Calculated properties

Compound; Space group; Case; Functional; Electron affinity (EA) [eV]
(1 1 0)-oriented columbite-type nickel(II) metavanadate surface; -; terminated by O over O and NiV, from the bulk band edges; r²SCAN+U; 6.16
Bi2SiO5; Cmc21; (100) surface, ending in half a plane of O over Bi, from the bulk band edges; r²SCAN; 0.66
(0 0 1)-oriented dicobalt diphosphate surface; P-1; terminated by 2 O over Co, from the bulk band edges; r²SCAN+U; 3.71
(11-20)-oriented CoNa6S4 surface; P6_3mc; terminated by Na (out of NaS) over S (out of NaS), Na, Na2CoS2, Na, NaS, NaS and Na, from the bulk band edges; HSE; 0.81
(0 0 1)-oriented NaBr·2H2O surface; P2_1/c; terminated by H over H, O, H (out of BrHO), H, BrO (out of BrHO) and Na, from the bulk band edges; HSE; 1.85
(1 1 0)-oriented Au3Bi4La3 surface; I-43d; terminated by LaAu over Bi, from the bulk band edges; r²SCAN+rVV10; 3.53
(0 0 1)-oriented Ba2O3Pt surface; Immm; terminated by O over Ba, from the bulk band edges; HSE; 0.92
(0001)-oriented AlCs6K3Sb4 surface; P6_3/mmc; terminated by half a plane of Cs over Sb, from the bulk band edges; HSE; 1.07
Y3CuSnS7; P63; (10-10) surface, ending in half a plane of Cu over S, from the bulk band edges; r²SCAN; 4.15
tetragonal rubidium hexaiodotellurate(IV); -; (1 0 1) slab, terminated by I over RbI, from the bulk band edges; HSE; 4.10
SrCa3Sn2; Pmc21; (011) surface, ending in SrSn over Ca, from the bulk band edges; r²SCAN; 2.61
(0 1 0)-oriented calcium hafnium sulfide surface; Pnma; terminated by S over Hf, from the bulk band edges; r²SCAN; 4.67
CsNiBr3; P63/mmc; (10-11) surface, ending in 0.5 Br (out of 2 Br) over half a plane of Ni, 1.5 Br (out of 2 Br) and CsBr, from the bulk band edges; r²SCAN+U+rVV10; 4.27
(11-20)-oriented AsTe3V3 surface; P6_3/m; terminated by Te over Te, VTe and V, from the bulk band edges; HSE; 5.23
alpha-Y2Si2O7; P-1; (010) surface, ending in O (out of 3 O) over O, 2 O (out of 3 O) and Si, from the bulk band edges; r²SCAN; 2.11
(0001)-oriented ilmenite CoMnO3 surface; -; terminated by Co over 3 O, from the bulk band edges; r²SCAN+U; 3.78
(0 1 0)-oriented BiBrO2Sr surface; Cmcm; terminated by Br over Sr, from the bulk band edges; r²SCAN; 2.78
(0 0 1)-oriented F5N2Sb surface; Immm; terminated by 2 F over SbN2F, from the bulk band edges; HSE; 5.34
(1 1 -1)-oriented magnesium manganese(III) oxide surface; Cm; terminated by half a plane of Mg over 2 O, from the bulk band edges; r²SCAN+U; 3.83
(1 1 0)-oriented sodium indium double tungstate surface; P2/c; terminated by half a plane of O over half a plane of O, WO, In, half a plane of O and 2 O, from the bulk band edges; r²SCAN; 4.47
(0 1 0)-oriented As4S3Se2 surface; C2/c; terminated by S over Se2S2, from the bulk band edges; r²SCAN+rVV10; 4.26
(1 0 -1)-oriented α-hafnium oxyphosphate surface; -; terminated by HfO3 over O, from the bulk band edges; HSE; 1.49
(11-20)-oriented ordered Cd0.5Zn0.5Te surface; P3m1; terminated by CdZnTe2 over CdZnTe2, from the bulk band edges; HSE; 3.82
NaCaMn2(HPO4)2(PO4); C2/c; (110) surface, ending in O over NaMnO, from the bulk band edges; r²SCAN+U; 0.90